First-principles data

Formula  System  Theory  Remark  ¹⁷O quadrupolar coupling constant C_Q [MHz]
amorphous InGaZnO4 (cooled at 270 K/ps)  O atom (bonded to 3 In; 2.77 Å from the defect) at an O vacancy holding two H (charge +2; as one H on metal and a hydroxyl; the missing O was bonded to 2 In and 2 Zn; nearest metals Zn at 1.7 Å, Zn at 1.9 Å, In at 2.9 Å, In at 3.4 Å and Ga at 3.5 Å)  HSE06 on r2SCAN geometries  such values missed their lab check; a learned potential made the glass; includes a lasting rearrangement of the glass  6.89